First-principles data

At the PW91 level, the Zn$_3$SO$_2$ (110) surface (space group No. 36) (10.4 Å thick film) shows a calculated energy gap of 1.68 eV.
According to DFT (r2SCAN), glaserite-type K3NaSe2O8 (space group P-3m1) has a calculated energy gap of 4.70 eV.
According to HSE06@PBE, the RbAsF$_6$ (11-20) surface (space group No. 148) (11.4 Å thick film) has a calculated energy gap of 8.08 eV.
According to r2SCAN+rVV10, ordered Sn$_{0.5}$Ge$_{0.5}$Bi$_2$Te$_4$ (space group No. 12) has a calculated energy gap of 0.60 eV.
In experiments on AlPO4 (phase not stated), the optical gap is 8.1 eV. At the HSE06@PBE level, AlPO$_4$ (space group No. 82) shows a calculated energy gap of 7.56 eV.
At the hybrid DFT (HSE06) level, the tantalum niobium vanadium oxide Ta$_2$NbVO$_{10}$ (space group No. 6) shows a calculated energy gap of 2.29 eV.
At the DFT (PBE) level, the lanthanum gold oxide LaAuO$_2$ (space group No. 166) shows a calculated energy gap of 2.64 eV.
At the HSE06@PBE level, the (100) surface plane of indium aluminum phosphide InAl$_2$P$_3$ (space group No. 119) (7.9 Å thick film) shows a calculated energy gap of 1.98 eV.